Calculated properties

transition-state theory on optB88-vdW//r2SCAN+rVV10 (no better than guessing on published processes) predicts that the initial uptake of HfCl4 after the inhibitor 3-hexyne (100 Pa; a layer with a one-molecule gap in each cell wherever it stays) on clean (110) surface of tungsten in comparison with amorphous SiO2 bearing 4.1 OH per square nanometer (partial pressure of the precursor: 10 Pa) (remark: r2SCAN+rVV10 missed its lab check on sticking probabilities; first steps on ideal surfaces, not a film's selectivity; one patch of a glass that a learned potential made; the slab has a lower form; this approach missed its lab check on selectivity; uptake on W(110) is rough) has a log10 of the W(110)/SiO2 uptake rate ratio at 150 °C of -0.6.